First-principles data

## AlLaLi₂O₄ (I-42m, #121)
DFT (PBEsol) results
minimum optical phonon frequency ω_min at the Γ point (imaginary modes negative): 177.4 1/cm
direction-averaged optical dielectric constant: 3.851
long-wavelength index of refraction (isotropic average): 1.962
refractive index difference ne − no: 0.043

## BaLiP (P-6m2, #187)
rev-vdW-DF2 results
minimum optical phonon frequency ω_min at the Γ point (imaginary modes negative): 113.3 1/cm

## Heusler GaRu₂Ti (Fm-3m, #225)
r2SCAN meta-GGA results
minimum optical phonon frequency ω_min at the Γ point (imaginary modes negative): 186.0 1/cm

## AgF (P63/mmc)
HSE06 hybrid DFT results
remark: doubtful: it relaxed to a cell whose proportions differ from the given one's by over 8%
minimum optical phonon frequency ω_min at the Γ point (imaginary modes negative): 59.64 1/cm

## MoTa₃ (Immm, #71), at 8 GPa
r2SCAN meta-GGA results
minimum optical phonon frequency ω_min at the Γ point (imaginary modes negative): 136.4 1/cm

## As₆Mg₄TaV (Cm, #8)
r2SCAN meta-GGA results
minimum optical phonon frequency ω_min at the Γ point (imaginary modes negative): 45.95 1/cm

## ScCuSi (P63/mmc), +1.6% biaxial strain in the (0001) plane
PET-MAD-S 1.6 (machine-learned potential) results
minimum optical phonon frequency ω_min at the Γ point (imaginary modes negative): -129.6 1/cm

## F₅KZr (Immm, #71), -1% biaxial strain in the (001) plane
r2SCAN meta-GGA results
minimum optical phonon frequency ω_min at the Γ point (imaginary modes negative): 22.20 1/cm
direction-averaged optical dielectric constant: 1.883
long-wavelength index of refraction (isotropic average): 1.372